Computed values

With DFT-r2SCAN, we obtain for the 197Au Mössbauer parameters of Sc8RhAu2 in C2/m a ΔEQ(Au) of -2.07 mm/s, an EFG tensor eigenvalue Vzz for Au of -18.7 ×10²¹ V/m² and an Au quadrupolar asymmetry parameter ηQ of 0.52. Calculations on the 197Au Mössbauer parameters of BaCaAu2Sn2 in P-3m1 with DFT-r2SCAN yield a ΔEQ(Au) of 2.25 mm/s, an EFG tensor eigenvalue Vzz for Au of 21.2 ×10²¹ V/m² and an Au quadrupolar asymmetry parameter ηQ of 0.00. Calculations on the 197Au Mössbauer spectrum of PdAuGa4 in P4/mmm with DFT-r2SCAN yield a ΔEQ(Au) of -0.31 mm/s, an EFG tensor eigenvalue Vzz for Au of -2.95 ×10²¹ V/m² and an Au quadrupolar asymmetry parameter ηQ of 0.00. With DFT-r2SCAN, we obtain for the 197Au Mössbauer parameters of Sr2PdAuGa4 in Amm2 a ΔEQ(Au) of 1.65 mm/s, an EFG tensor eigenvalue Vzz for Au of 13.5 ×10²¹ V/m² and an Au quadrupolar asymmetry parameter ηQ of 0.98. With DFT-r2SCAN, we obtain for the 193Ir Mössbauer parameters of Fe3IrP8 in P2/m a ΔEQ(Ir) of 6.55 mm/s, an EFG tensor eigenvalue Vzz for Ir of 38.3 ×10²¹ V/m² and an Ir quadrupolar asymmetry parameter ηQ of 0.84. With DFT-r2SCAN, we obtain for the 193Ir Mössbauer parameters of Sr2IrZn2 in C2/m a ΔEQ(Ir) of -1.73 mm/s, an EFG tensor eigenvalue Vzz for Ir of -10.5 ×10²¹ V/m² and an Ir quadrupolar asymmetry parameter ηQ of 0.66. With r2SCAN+rVV10, we obtain for the 197Au Mössbauer parameters of Au(SeH)Se in C2/m a ΔEQ(Au) of 2.61 mm/s, an EFG tensor eigenvalue Vzz for Au of 24.1 ×10²¹ V/m² and an Au quadrupolar asymmetry parameter ηQ of 0.35. Calculations on the 197Au Mössbauer spectrum of Pd4Cu5Au2 in C2/m with DFT-r2SCAN yield a ΔEQ(Au) of -0.57 mm/s, an EFG tensor eigenvalue Vzz for Au of -5.24 ×10²¹ V/m² and an Au quadrupolar asymmetry parameter ηQ of 0.38. Calculations on the 197Au Mössbauer parameters of Fe3Pd12Au in P4/mmm with DFT-r2SCAN yield a ΔEQ(Au) of 0.33 mm/s, an EFG tensor eigenvalue Vzz for Au of 3.10 ×10²¹ V/m² and an Au quadrupolar asymmetry parameter ηQ of 0.00. With DFT-r2SCAN, we obtain for the 197Au Mössbauer spectrum of RhAuZn2 in I4/mmm a ΔEQ(Au) of 2.04 mm/s, an EFG tensor eigenvalue Vzz for Au of 19.2 ×10²¹ V/m² and an Au quadrupolar asymmetry parameter ηQ of 0.00. With DFT-r2SCAN, we obtain for the 193Ir Mössbauer parameters of YFeIr in Imma a ΔEQ(Ir) of -3.95 mm/s, an EFG tensor eigenvalue Vzz for Ir of -25.0 ×10²¹ V/m² and an Ir quadrupolar asymmetry parameter ηQ of 0.39. Calculations on the 197Au Mössbauer parameters of Ba3AuBi3 in Imm2 with r2SCAN+rVV10 yield a ΔEQ(Au) of 3.92 mm/s, an EFG tensor eigenvalue Vzz for Au of 36.7 ×10²¹ V/m² and an Au quadrupolar asymmetry parameter ηQ of 0.20.